| Compound | Symmetry | Case | Theory | Remark | ²⁷Al isotropic hyperfine coupling constant [MHz] | ²⁷Al anisotropic hyperfine constant b (A∥ = a + 2b) [MHz] |
|---|---|---|---|---|---|---|
| theta-Al2O3 | C2/m | N on O's site next to N on O's site, charge -1, spin 1/2, on the O site with 3 Al at a mean 1.79 Å and the O site with 3 Al at a mean 1.79 Å, about C2h symmetry, nucleus: Al with 3 O at 1.77 to 1.80 Å and 1 N at 1.78 Å, 1.78 Å from the atom with the most spin, mean of 4 alike | r2SCAN on HSE06 geometries | this charge is never the stable one; the isotropic part lacks core polarization | -22.7 | -0.89 |